polar orthorhombic (Pca21) ZrO2 with Be on 3.12% of the cation sites and compensating vacancies on 1.56% of the O sites, (111) film at 0% biaxial strain, one quasi-random Zr31BeO63 cell, uniform polarization reversal with oxygen crossing the cation planes, through Pbcm / r²SCAN (remark: not checked against measurements) / ΔE<sub>sw</sub> (switching barrier) 156.3 meV per formula unit / energy of the polarization-reversed state with respect to the starting state, for a fixed dopant arrangement 14.2 meV per formula unit / ferroelectric polarization P<sub>s</sub> along c, half of the total reversal 2P_s 71.8 μC cm⁻²